We ran DFT (PBE) on the (001) surface of MoGe [P213] (4.9 Å film) (remark: doubtful: it includes the strain energy of another functional's geometry) and found that its surface energy σ is 1.46 J/m^2.